With Boltzmann transport with scattering in proportion to the density of states (r²SCAN's bands fitted to HSE06's, with spin-orbit coupling), we obtain for Bi₂Sb₂Te₃Se₃ in R3m (temperature: 600, bands: hse06) a S (undoped, T = 600 K, τ⁻¹ ∝ DOS) of -36 μV/K.